Computed values

compound	system	theory	Mo 3d5/2 core-level binding energy (CLBE, Fermi-level reference, aligned to one measured peak) [eV]	Mo 3d5/2 binding energy shift relative to the substrate peak [eV]
Mo(110) slab with a p(2×1) array of O adatoms in threefold-coordinated hollows (½ monolayer)	surface Mo atom (bonded to 2 O and 10 Mo, and to O of the adsorbate; 1.1 Å below the adsorbate-free surface's top heavy atom) beside intact adsorbed acetic acid, θ = 0.89 nm⁻²	RPBE ΔSCF on r2SCAN+rVV10 geometries	228.36	0.46